First-principles data

| compound | symmetry | system | theory | density of states within about 0.4 eV of the Fermi energy [states/eV per atom] |
|---|---|---|---|---|
| V5P3N | P63/mcm, #193 | neutral O interstitial defect, 36 atoms per supercell | HSE06 hybrid DFT | 0.566 |